Calculated properties

compound; symmetry; case; method; remark; result
SiH3CH3 on the Si-terminated (110) surface of Mo3Si precovered with 8.9 Cl/nm²; -; surface cell area 1.35 nm²; r2SCAN+rVV10//rev-vdW-DF2; the same calculation in rev-vdW-DF2 missed its lab check on clean surfaces; binding energy to the surface (negative if bound) -0.30 eV
InAl3P4; P-43m; Ti on In's site, an ordered alloy; HSE06; "less sure for a partly filled d or f shell; the host's gap may be too narrow; this method missed its lab check"; "trap level E_t − E_v (1+/0) 0.88 eV; donor ionization energy (1+/0) 1.52 eV; acceptor ionization energy (0/1−) 1.96 eV; trap depth E_c − E_t (0/1−) 0.44 eV"
isomerization of the cyclic adsorbate cyclo[C(CH3)(O)CHCCCH]* to ring-opened CH3C(O)CHCCCH* on Rh(100); -; -; RPBE//rev-vdW-DF2; not checked against measurements; reaction energy relative to isolated adsorbed species, without coadsorbate interactions -0.68 eV
diffusion of the interstitial B along the Σ3 (112)[1-10] symmetric tilt grain boundary in L12 Al3Sc; -; -; RPBE; not checked against measurements; migration barrier along [1-10] 1.23 eV
monoclinic ZrO2; P21/c; Sr incorporated on the Zr sublattice complexed with N incorporated on the O sublattice, charge state -1, at the O site coordinated by 3 Zr at 2.05–2.16 Å; r2SCAN; -; "O Bader charge (mean of 2 atoms, 3.1 Å from defect centre) -1.35 e; net atomic charge from Bader analysis for one O atom 3.5 Å from the center of the defect -1.37 e; net atomic charge from Bader analysis for one Zr atom 3.5 Å from the center of the defect 2.64 e; net atomic charge from Bader analysis for one Zr atom 3.8 Å from the center of the defect 2.63 e; O Bader charge (mean of 2 atoms, 3.9 Å from defect centre) -1.35 e"
MgZnO2:Ce (space group Pmc2₁) with Ce substituting 6.25% of Mg, [Ce_Mg] = 1.3×10²¹ cm⁻³; -; ordered alloy, neutral dopants in a periodic supercell, undoped r2SCAN lattice parameters, without SOC; HSE06 on r2SCAN geometries; this method missed its lab check; "calculated ΔE_g (undoped host, same electron density, jellium background) -0.164 eV; blue shift of the absorption edge of the undoped host at the same electron concentration in jellium 0.994 eV; Drude effective mass of the pure host with as many conduction electrons on a homogeneous positive background 0.473 m_e; unscreened ħω_p (undoped host, same electron count, jellium background) 1.96 eV"
HfZrO4; Pc; O-site vacancy complexed with Mg incorporated on the Hf sublattice, 2Hf+1Zr-coordinated O site (mean 2.11 Å), net spin polarization 1 μB in the +1 charge state and 0 μB in the 0 charge state; HISS; "one charge is never the lowest (negative U); such values missed their lab check"; "lattice relaxation energy in charge state +1, starting from the relaxed structure of charge state 0 1.48 eV; dimensionless Huang–Rhys coupling constant S for the defect relaxing in charge state +1 from its charge 0 geometry 38; 1D effective phonon energy ħΩ, charge +1, +1/0 CCD 35 meV; lattice relaxation energy in charge state 0, starting from the relaxed structure of charge state +1 1.56 eV; dimensionless Huang–Rhys coupling constant S for the defect relaxing in charge state 0 from its charge +1 geometry 36; 1D effective phonon energy ħΩ, charge 0, +1/0 CCD 39 meV"
bare (111)-oriented platinum surface; -; "Cl atom (in Cl2Si; bonded to Si; one of 2 alike) of reacted SiH2Cl2 (split into Cl2Si (on Pt) and 2 × H (on Pt)), coverage 0.94 × 10¹⁴ cm⁻²"; RPBE ΔSCF on r2SCAN+rVV10 geometries; "its lab check passed, but had no case like this; other products may be lower"; Cl 2p3/2 core-level binding energy relative to E_F (calibrated against one experimental peak) 198.76 eV